First-principles data

Task: estimate the DFT (r2SCAN) result for Tl2CdGeS4 (space group I-42m).
Answer: mh* (harmonic average over directions) 0.786 m₀

Task: estimate the optB86b-vdW result for CdSnAt4 (space group P21/m).
Answer: mh* (harmonic average over directions) 0.659 m₀